Computed values

| Crystal | Space group | System | Theory | Remark | Result |
|---|---|---|---|---|---|
| LuScSe2 | P4/mmm | - | r2SCAN | - | enthalpy of formation -1.8 eV atom⁻¹ |
| W5Nb3 | P-4m2 | - | PBEsol | - | calculated bandgap 0.0 eV |
| trigonal In$_2$GaAs$_2$Sb | P3m1, no. 156 | +1.6% uniaxial strain along [0001] | optB86b-vdW | - | DOS within ~0.2 eV of E$_F$ 0.081 states/eV per atom |
| monoclinic Cu$_2$Ga$_4$As$_2$Se$_3$S | C2, no. 5 | - | MVS | - | electron effective mass m* 0.16 m0 |
| tetragonal MnPtCu$_2$ | I4/mmm, no. 139 | +4.5% uniaxial strain along [110] | PET-OMat-S (machine-learned potential) | - | average volume per atom 14 Å3/atom |
| orthorhombic SrPtO$_3$ | Imma, no. 74 | +2% biaxial strain in the (100) plane | HSE06 | - | calculated bandgap 1.4 eV |
| orthorhombic Na$_2$PbI$_4$ | Cmmm, no. 65 | - | TASK | - | electron effective mass m* 0.64 m0 |
| In3AuAs4 | I-42m | - | HSE06 | without LO-TO splitting | highest phonon wavenumber at q = 0 (without LO–TO splitting) 213 cm⁻¹ |
| hexagonal Y$_3$AuNiCuAl$_3$ | P$\bar{6}$, no. 174 | - | PET-OMat-S (machine-learned potential) | - | lowest zone-center optical phonon frequency (negative if imaginary) 86.17 cm⁻¹ |
| orthorhombic Mo$_3$Cu | Cmmm, no. 65 | - | MACE-MPA-0 (machine-learned potential) | - | enthalpy of formation 0.1 eV atom⁻¹ |
| monoclinic TaNb$_2$Se$_6$H$_3$ | Cm, no. 8 | - | HSE06+D3(BJ) | - | average volume per atom 16 Å3/atom |
| tetragonal Cu$_2$InGaS$_4$ | I$\bar{4}$, no. 82 | +3.6% shear strain between [001] and [110] | r2SCAN | - | strain-induced change in total energy 3.650 meV/atom; shear stress component 1.633 GPa |
| monoclinic SrOCl | C2/m, no. 12 | - | r2SCAN+rVV10 | doubtful: it includes the strain energy of another functional's geometry | enthalpy of formation -2.5 eV atom⁻¹ |
| hexagonal YFI$_2$ | P6$_3$/mmc, no. 194 | -1.5% biaxial strain in the (11-20) plane | rVV10 | - | lowest zone-center optical phonon frequency (negative if imaginary) 20.04 cm⁻¹ |
| monoclinic ZrTeS$_4$ | C2/m, no. 12 | - | HSE06+D3 | - | calculated bandgap 1.5 eV |
| CuPbAsO4 | P-1 | -0.75% biaxial strain in the (001) plane | HSE06 | - | calculated direct band gap 3.442 eV |
| rock salt scandium monosulfide | Fm$\bar{3}$m, no. 225 | -2.25% uniaxial strain along [001], other dimensions held | HSE06 | - | DOS within ~0.2 eV of E$_F$ 0.400 states/eV per atom; average band velocity magnitude at E$_F$ 9.431 10⁵ m/s; strain-induced change in total energy 7.631 meV/atom; tension-positive uniaxial stress -6.579 GPa |
| trigonal GaBNSb | P3m1, no. 156 | - | LDA | - | enthalpy of formation 0.0 eV atom⁻¹ |
| tetragonal Pb$_4$CGe$_3$ | P$\bar{4}$m2, no. 115 | +3% biaxial strain in the (001) plane, other dimensions held | LDA | - | DOS within ~0.2 eV of E$_F$ 0.282 states/eV per atom |
| Al2SiTe | I-42d | - | PBEsol | doubtful | electron effective mass m* 0.33 m0 |
| rhombohedral Ba$_2$AgAs | R$\bar{3}$m, no. 166 | - | LDA | - | bulk elastic modulus 27 GPa |
| tetragonal Mg$_4$NiZn$_3$ | P4/mmm, no. 123 | - | r2SCAN | - | average volume per atom 16 Å3/atom |
| tetragonal Ta$_2$Nb$_2$NiPd | P4mm, no. 99 | - | HISS | - | DOS within ~0.4 eV of E$_F$ 0.609 states/eV per atom; enthalpy of mixing ΔH$_{mix}$ from the P4/nmm end members TaNbPd and TaNbNi 5.438 meV/atom |
| cubic TaPt$_3$ | Pm$\bar{3}$m, no. 221 | - | EAM (force field) | without LO-TO splitting | highest phonon wavenumber at q = 0 (without LO–TO splitting) 157 cm⁻¹ |